Simulation summary

Formula; Space group; System; lab value; Method; Remark; Result
Cu3Pd; R-3m; -; -; vdW-DF-C09; -; "density of electronic states g(E) within roughly 0.2 eV on either side of the Fermi level 0.348 states/eV per atom; average Fermi velocity 8.165 10⁵ m/s"
Zr5RuAl4; No. 123; -; -; r2SCAN+D3(BJ); -; density of electronic states g(E) within roughly 0.2 eV on either side of the Fermi level 0.673 states/eV per atom
iron palladium; No. 141; biaxial ε_∥ = +0.5%, (001) plane; unstrained FePd (CuAuI type, P4/mmm): ordered moment = 2.85 μB (for Fe); DFT (r2SCAN); -; "density of electronic states g(E) within roughly 0.2 eV on either side of the Fermi level 0.901 states/eV per atom; average Fermi velocity 3.152 10⁵ m/s; spin polarisation near the Fermi level -72.38 %; maximum local spin moment 3.278 μB; E_strained − E_unstrained 0.346 meV atom⁻¹; half-trace of the in-plane stress tensor (compression negative) 0.912 GPa"
LaYIr2B2N2; No. 99; -; -; revTPSS; -; density of electronic states g(E) within roughly 0.2 eV on either side of the Fermi level 0.227 states/eV per atom
Hf3S2SeTe3; R3; -3% biaxial strain in the (0001) plane; -; r2SCAN+rVV10; -; density of electronic states g(E) within roughly 0.2 eV on either side of the Fermi level 0.224 states/eV per atom
barium disilicide; No. 141; -; -; SCAN; -; density of electronic states g(E) within roughly 0.2 eV on either side of the Fermi level 0.302 states/eV per atom
GaBAsSb; No. 25; -; -; DFT (r2SCAN); -; "density of electronic states g(E) within roughly 0.2 eV on either side of the Fermi level 0.029 states/eV per atom; Hill shear modulus 57.88 GPa; Hill-averaged Young's modulus 140.6 GPa; ν (Hill average) 0.214; estimated Vickers hardness (empirical correlation) 8.740 GPa; longitudinal wave speed c_L in a polycrystal 5.332 km s⁻¹"
Fe2CoGe; No. 123; -; -; optB88-vdW; -; "density of electronic states g(E) within roughly 0.2 eV on either side of the Fermi level 0.963 states/eV per atom; average Fermi velocity 1.830 10⁵ m/s; spin polarisation near the Fermi level -71.34 %; maximum local spin moment 2.290 μB"
LaNiCuGa; No. 160; ε_[1-100] = -3%, uniaxial; -; rev-vdW-DF2; -; "density of electronic states g(E) within roughly 0.2 eV on either side of the Fermi level 0.734 states/eV per atom; average Fermi velocity 3.872 10⁵ m/s"
Pd2Au2Al; No. 139; -; -; DFT (r2SCAN); -; "density of electronic states g(E) within roughly 0.2 eV on either side of the Fermi level 0.278 states/eV per atom; unscreened plasma energy averaged over polarisation directions 6.613 eV; free-carrier plasma energy in the ab plane 6.577 eV; Drude ħω_p (c-axis component) 6.684 eV; bulk resistivity × MFP, directional mean 11.16 10⁻¹⁶ Ω m²; resistivity–mean free path product in the basal plane 10.57 10⁻¹⁶ Ω m²"
HfTiNbN3; No. 107; at a pressure of 3 GPa; -; hybrid DFT (HSE06); -; density of electronic states g(E) within roughly 0.2 eV on either side of the Fermi level 0.249 states/eV per atom
HfTiVN3; P3m1; +1.6% biaxial strain in the (0001) plane; -; hybrid DFT (HSE06); -; "density of electronic states g(E) within roughly 0.2 eV on either side of the Fermi level 0.370 states/eV per atom; E_strained − E_unstrained 8.047 meV atom⁻¹; half-trace of the in-plane stress tensor (compression negative) 7.051 GPa"
NbPt2Zn3; No. 123; keeping the NbNi2Zn3 lattice; -; DFT (r2SCAN); -; "density of electronic states g(E) within roughly 0.2 eV on either side of the Fermi level 0.261 states/eV per atom; unscreened plasma energy averaged over polarisation directions 5.148 eV; free-carrier plasma energy in the ab plane 5.307 eV; Drude ħω_p (c-axis component) 4.814 eV; bulk resistivity × MFP, directional mean 15.12 10⁻¹⁶ Ω m²; resistivity–mean free path product in the basal plane 14.05 10⁻¹⁶ Ω m²"
NbCr2Si; No. 40; keeping the Ta2NbSi lattice; -; hybrid DFT (HSE06); -; "density of electronic states g(E) within roughly 0.2 eV on either side of the Fermi level 0.438 states/eV per atom; spin polarisation near the Fermi level 13.21 %; maximum local spin moment 3.594 μB"
CuSe2; P63/mmc; -; CuSe2 (phase not stated): plasma energy = 5.4 eV (approximate, free-carrier part with interband transitions removed, reflectivity Drude-oscillator fit); DFT (r2SCAN); -; "density of electronic states g(E) within roughly 0.2 eV on either side of the Fermi level 0.504 states/eV per atom; unscreened plasma energy averaged over polarisation directions 4.259 eV; free-carrier plasma energy in the ab plane 3.980 eV; Drude ħω_p (c-axis component) 4.768 eV; bulk resistivity × MFP, directional mean 15.54 10⁻¹⁶ Ω m²; resistivity–mean free path product in the basal plane 17.97 10⁻¹⁶ Ω m²"
YCd2; No. 191; -; -; DFT-PBEsol; -; "density of electronic states g(E) within roughly 0.2 eV on either side of the Fermi level 0.710 states/eV per atom; average Fermi velocity 5.298 10⁵ m/s; unscreened plasma energy averaged over polarisation directions 5.212 eV; free-carrier plasma energy in the ab plane 4.545 eV; Drude ħω_p (c-axis component) 6.338 eV; bulk resistivity × MFP, directional mean 11.20 10⁻¹⁶ Ω m²"
CaAgGaAl2; I4mm; -; -; SCAN+rVV10; -; density of electronic states g(E) within roughly 0.2 eV on either side of the Fermi level 0.317 states/eV per atom
Al3SeS; No. 10; -; -; r2SCAN+SOC; -; density of electronic states g(E) within roughly 0.2 eV on either side of the Fermi level 0.182 states/eV per atom
ordered Hf0.75Zr0.25; No. 25; keeping the Sc3Zr lattice; -; DFT (r2SCAN); -; "density of electronic states g(E) within roughly 0.2 eV on either side of the Fermi level 0.752 states/eV per atom; average Fermi velocity 3.832 10⁵ m/s; unscreened plasma energy averaged over polarisation directions 3.905 eV; bulk resistivity × MFP, directional mean 15.20 10⁻¹⁶ Ω m²"
TiS; P63/mmc; -0.8% biaxial strain in the (10-10) plane; -; HISS; doubtful: the average over energy may be far from the value at the Fermi level itself, and can even change the other way; density of electronic states g(E) within roughly 0.2 eV on either side of the Fermi level 0.315 states/eV per atom
CrCuTe4; No. 10; biaxial ε_∥ = +1.5%, (100) plane; -; HSEsol; -; "density of electronic states g(E) within roughly 0.2 eV on either side of the Fermi level 0.203 states/eV per atom; spin polarisation near the Fermi level 28.27 %; maximum local spin moment 3.371 μB; E_strained − E_unstrained 3.194 meV atom⁻¹; half-trace of the in-plane stress tensor (compression negative) 1.325 GPa"
1T-niobium ditelluride; -; ε_[11-20] = +1.5%, uniaxial; -; r2SCAN+rVV10; -; "density of electronic states g(E) within roughly 0.2 eV on either side of the Fermi level 0.641 states/eV per atom; average Fermi velocity 4.447 10⁵ m/s; E_strained − E_unstrained 1.840 meV atom⁻¹; axial stress under uniaxial loading (tensile positive) 1.419 GPa"
hafnium ditelluride; No. 186; biaxial ε_∥ = +1%, (0001) plane; -; rVV10; -; "density of electronic states g(E) within roughly 0.2 eV on either side of the Fermi level 0.259 states/eV per atom; E_strained − E_unstrained 1.640 meV atom⁻¹; half-trace of the in-plane stress tensor (compression negative) 0.793 GPa"
W3Ta2C5; P-6m2; -; -; DFT-PBEsol; -; "density of electronic states g(E) within roughly 0.2 eV on either side of the Fermi level 0.417 states/eV per atom; Hill shear modulus 230.7 GPa; Hill-averaged Young's modulus 571.7 GPa; second-order elastic constant C11 637.2 GPa; second-order elastic constant C12 229.8 GPa; second-order elastic constant C13 167.2 GPa"